Computed values

According to B3LYP-D4/C-PCM with no outer waters, aqueous [FeCl3(OH)]²⁻ (tetrahedral, quintet) has a shortest bond distance d(Fe–Cl) of 2.362 angstrom, a Fe–Cl bond length (max) of 2.409 angstrom and a Fe–OH distance of 1.943 angstrom. According to B3LYP-D4/C-PCM with no outer waters, the water-solvated [FeCl2(H2O)4] complex (octahedral coordination, spin multiplicity 5) has a shortest bond distance d(Fe–Cl) of 2.380 angstrom, a Fe–Cl bond length (max) of 2.442 angstrom, a distance from Fe to the nearest coordinated water oxygen of 2.230 angstrom and a max. iron–water bond length r(Fe–Ow) of 2.239 angstrom.